Computed values

According to MS1, a (100)-oriented tetragonal Ag₂SrSbAs surface (P4/nmm, #129) (9.2 Å slab) has a density of states within about 0.2 eV of the Fermi level of 0.512 states/eV per atom.
At the DFT-PBEsol level, a (110)-oriented tetragonal Sr₃BaS₄ surface (P4/mmm, #123) (6.1 Å slab) shows an electron affinity of 1.92 eV.
According to r2SCAN+D3(BJ)-ATM, Ir substituting for Si in SiC2N4 (Pn-3m) (1 in 8) has a calculated widest gap near the Fermi level of 2.833 eV and a calculated gap between filled and empty levels of 0.000 eV.
At the hybrid DFT (HSE06) level, the (001) surface of Mg4YAg (Pmma) (7.6 Å film) (remark: doubtful: it includes the strain energy of another functional's geometry) shows a surface energy of 0.99 J/m².
According to DFT (r2SCAN), triclinic Ti₅SiO₁₂ (P1, #1) (remark: doubtful: it includes the strain energy of another functional's geometry) has an energy of mixing from SiO2 and TiO2 in the C2/c structure of 4.815 meV/atom.
According to MACE-MPA-0 (machine-learned potential), hexagonal Cu₄Sc₃Si₂ (P6̄2m, #189) has a volume of 15.6 Å³ per atom.
According to DFT-PBEsol, hexagonal Al₃CuCa₂ (P6₃/mmc, #194) has a volume of 19.7 Å³ per atom.
At the r2SCAN+SOC level, orthorhombic Mo₆Ta₅Hf (Immm, #71) shows a density of states within about 0.4 eV of the Fermi level of 0.893 states/eV per atom.
According to DFT (r2SCAN), a film, in (110) orientation, of ZnNi₂Mo (thickness t ≈ 7 Å) has a density of states within about 0.2 eV of the Fermi level of 0.659 states/eV per atom.
According to BEEF-vdW, the point defect Ge(Bi) in monoclinic Bi₂S₃O₁₂ (C2/c, #15) (1 in every 4 substituted) has a net spin moment of the cell of 0.999 μB.
At the PET-MAD-S 1.6 (machine-learned potential) level, the neutral point defect As(Ir) (site 2 of 3) in tetragonal CuIr₄La₂As₃ (P4̄m2, #115) (40-atom supercell, referenced to the pure elements) shows a formation energy of 1.56 eV.
At the BEEF-vdW level, a (101̄0)-oriented hexagonal Zn₃Cu₂AuHf₃ surface (P6̄2m, #189) (6.0 Å slab) shows a density of states within about 0.2 eV of the Fermi level of 1.213 states/eV per atom.